Q: What does DFT (LDA) give for SrCuSeF [P4/nmm, no. 129] (+1.5% biaxial strain parallel to (001), zero out-of-plane strain)?
A: The electron band mass is 0.21 m₀.

Q: What does PET-OMAD-S (machine-learned potential) give for Cu₂SnS₂Te [Imm2, no. 44] (remark: without LO-TO splitting)?
A: The ω_max(Γ) is 316 cm⁻¹.